{"compound": "orthorhombic InAlAsP", "space_group": "No. 31", "system": "in the InGaAsP lattice", "method": "DFT-PBEsol", "shear modulus (Hill average) [GPa]": 35.71, "Young's modulus (Hill average) [GPa]": 91.69}
{"compound": "rhombohedral Pb2SSe", "space_group": "No. 166", "method": "PET-MAD-S 1.6 (machine-learned potential)", "shear modulus (Hill average) [GPa]": 24.65, "Young's modulus (Hill average) [GPa]": 63.82, "elastic constant C11 [GPa]": 83.78, "elastic constant C12 [GPa]": 30.10, "elastic constant C13 [GPa]": 41.97, "elastic constant C33 [GPa]": 70.07}
{"compound": "MnFe2Pt2Co7", "space_group": "Pmm2", "method": "PET-OMat-S (machine-learned potential)", "shear modulus (Hill average) [GPa]": 66.94, "Young's modulus (Hill average) [GPa]": 175.2, "Poisson's ratio (Hill average)": 0.308, "longitudinal speed of sound in a polycrystal [km/s]": 4.649, "transverse speed of sound in a polycrystal [km/s]": 2.448, "elastic Debye temperature [K]": 355.9}
{"compound": "HgCd3S3Te", "space_group": "Cm", "method": "Stillinger-Weber (force field)", "shear modulus (Hill average) [GPa]": 30.34, "Young's modulus (Hill average) [GPa]": 77.23}
{"compound": "monoclinic InScN2 (indium scandium nitride)", "space_group": "No. 8", "method": "PET-OMat-S (machine-learned potential)", "shear modulus (Hill average) [GPa]": 47.20, "Young's modulus (Hill average) [GPa]": 125.9, "Poisson's ratio (Hill average)": 0.334, "longitudinal speed of sound in a polycrystal [km/s]": 6.095, "transverse speed of sound in a polycrystal [km/s]": 3.043, "elastic Debye temperature [K]": 409.5}
{"compound": "cubic KAlO2", "method": "WC", "shear modulus (Hill average) [GPa]": 36.07, "Young's modulus (Hill average) [GPa]": 95.98, "elastic constant C11 [GPa]": 111.5, "elastic constant C12 [GPa]": 85.70, "elastic constant C44 [GPa]": 69.52}
{"compound": "BeGeBi2", "space_group": "R3m", "method": "MACE-MPA-0 (machine-learned potential)", "shear modulus (Hill average) [GPa]": 13.08, "Young's modulus (Hill average) [GPa]": 35.85, "elastic constant C11 [GPa]": 64.59, "elastic constant C12 [GPa]": 36.64, "elastic constant C13 [GPa]": 35.75, "elastic constant C33 [GPa]": 68.12}
{"compound": "rhombohedral Ga5P4As", "space_group": "No. 160", "method": "SevenNet-l3i5 (machine-learned potential)", "shear modulus (Hill average) [GPa]": 36.92, "Young's modulus (Hill average) [GPa]": 94.01, "elastic constant C11 [GPa]": 126.1, "elastic constant C12 [GPa]": 46.14, "elastic constant C13 [GPa]": 36.30, "elastic constant C33 [GPa]": 132.0}